{"formula": "monoclinic ZrO2", "case": "point defect Pd(Zr), total magnetic moment 2 μB for q = +2 and 1 μB for q = +1, metastable configuration at q = +2", "xc": "HISS", "remark": "the same atoms are lower as another defect; the host also self-traps holes; such values missed their lab check", "vertical excitation energy from the VBM to the defect level, initial charge state +2 [eV]": 2.18}
{"formula": "wurtzite GaN", "sg": "P6_3mc, #186", "case": "F(N)-As(N) pair, total magnetic moment 0 μB for q = +2 and 1 μB for q = +1, metastable configuration at q = +2", "xc": "HISS", "remark": "one charge is never the lowest (negative U); such values missed their lab check", "vertical excitation energy from the defect level to the CBM, initial charge state +1 [eV]": 2.71, "Eem for hole capture at q = +1 (vertical, if radiative) [eV]": 1.35}
{"formula": "c-Si", "case": "Sb(Si)-C(Si) pair, μ_tot(q = +1) = 0 μB, μ_tot(q = 0) = 1 μB", "xc": "r2SCAN", "remark": "the pair isn't bound at some charges; such energies were too low in their lab check", "vertical excitation energy from the defect level to the CBM, initial charge state 0 [eV]": 0.50, "Eem for hole capture at q = 0 (vertical, if radiative) [eV]": 0.27}
{"formula": "diamond-cubic Ge", "sg": "Fd-3m, #227", "case": "point defect W(Ge), μ_tot(q = 0) = 2 μB, μ_tot(q = -1) = 1 μB", "xc": "HSE06", "remark": "the spin is unsure; such energies were too low in their lab check", "vertical excitation energy from the defect level to the CBM, initial charge state -1 [eV]": 0.13, "Eem for hole capture at q = -1 (vertical, if radiative) [eV]": 0.66, "vertical excitation energy from the VBM to the defect level, initial charge state 0 [eV]": 0.78}
{"formula": "HfZrO4", "sg": "Pc, #7", "case": "point defect Sb(Hf), total magnetic moment 0 μB for q = -3 and 1 μB for q = -4, metastable configuration at q = -4", "xc": "HSE06", "remark": "one charge is never the lowest (negative U); the same atoms are lower as another defect; such energies were too low in their lab check", "vertical excitation energy from the defect level to the CBM, initial charge state -4 [eV]": 1.59}
{"formula": "baddeleyite-type HfO2", "case": "point defect Ni(i), μ_tot(q = +1) = 1 μB, μ_tot(q = 0) = 0 μB", "xc": "r2SCAN", "remark": "a lower electronic state was found; such energies were too low in their lab check", "vertical excitation energy from the defect level to the CBM, initial charge state 0 [eV]": 2.87}